DFT results

BEEF-vdW gives CoPTe (space group Pmn21) a density of states within about 0.2 eV of the Fermi energy of 0.221 states/eV per atom.